First-principles data

crystal & space group & system & functional & calculated band gap [eV] \\
\hline
O & Cmcm & - & vdW-DF-cx & 1.2 \\
hexagonal Ti$_2$W$_3$N$_5$ & P-6m2 & - & PBEsol+DMFT & 0.0 \\
monoclinic CdGeBr$_4$ & C2/m & - & r²SCAN+SOC & 2.8 \\
orthorhombic ordered YFe$_2$Si$_{1.5}$Ge$_{0.5}$ & Amm2 & -2.4% biaxial strain in the (001) plane & HISS+SOC & 0.0 \\